DFT results

Rh (Fm-3m, #225), Ar randomly substituted for Rh, defect-to-lattice-site ratio 5.8:100
functional: DFT-PBEsol
typical Ar–Ar NN distance: 3.14 Å
typical separation of Ar from its nearest Rh neighbour: 2.68 Å
typical Rh–Rh NN distance: 2.61 Å